compound & symmetry & system & method & remark & result \\
\hline
K2UO4 & I4/mmm & (001) surface, 19.8 Å film & PBEsol+SOC & - & electron affinity 2.02 eV \\
Nb2W (0 0 1) & No. 139 & 14.6 Å thick film & PBEsol+DMFT & - & largest lasting moment of a d shell in the paramagnet 0.244 μB; largest instantaneous moment of a d shell 1.786 μB; mass enhancement of the quasiparticles 1.110 \\
CaIn2Ga2 & No. 139 & neutral In vacancy, 25 atoms/cell & HSE12 & - & density of states within about 0.4 eV of the Fermi level 0.253 states/eV per atom \\
Nb4GeC2Sb (11-20) & No. 187 & 6.5 Å thick film & PBEsol & doubtful & density of states within about 0.2 eV of the Fermi level 0.595 states/eV per atom \\
Li2Ta3N5 (1 1 0) & No. 12 & 7.7 Å thick film & SG4 & doubtful: it includes the strain energy of another functional's geometry & surface energy 1.50 J/m2 \\
Ni4PdAlGa2 & No. 123 & - & PBEsol & - & volume 11.9 Å³/atom \\
MgZn2WO6 & No. 146 & neutral W vacancy, 40 atoms/cell & PBEsol & - & net spin moment of the cell 6 μB; largest spin moment on one atom 0.616 μB \\
ScZrSi & P31m & Ge substituting for Si (next to 6 Sc and 3 Zr), 1 in 18 & r²SCAN & - & density of states within about 0.4 eV of the Fermi level 0.995 states/eV per atom \\
In4Al2PAs5 & No. 156 & neutral Al antisite on the As site (site 5 of 5), 36 atoms/cell & r²SCAN & - & computed gap between filled and empty levels 0.000 eV \\
YPd7Si2 (1 0 0) & No. 139 & 6.0 Å thick film & r²SCAN & - & surface energy 1.57 J/m2 \\
LaTi2Ga4 (1 0 0) & No. 139 & 10.3 Å thick film & r2SCAN+SOC & - & density of states within about 0.2 eV of the Fermi level 1.002 states/eV per atom \\
YPd2Au8 & - & (100) film, about 7 Å thick (on the ordered crystal's own axes), with Ag for the outermost Au & r²SCAN & doubtful & density of states within about 0.2 eV of the Fermi level 0.402 states/eV per atom \\
LaCo4Si & Cmmm & - & r²SCAN & - & computed band gap 0.00 eV \\
CaLaPdAu & - & film with its surfaces parallel to the (110) planes, ~10 Å thick, outermost Au replaced by Ni & PBEsol & - & work function 2.71 eV \\
Ti5MnIr6 & No. 10 & - & MACE-MPA-0 (machine-learned potential) & not the ground state; without LO-TO splitting & highest zone-center phonon 338 cm-1 \\
CoPd & - & film with its surfaces parallel to the (10-10) planes, ~9 Å thick ({211} of the parent cubic lattice), outermost Pd replaced by Pt & PBEsol & - & mean distance to the nearest neighbour 2.472 Å; height between the outermost atoms 8.336 Å; distance from a replaced site to the nearest atom of the rest of the film 2.566 Å \\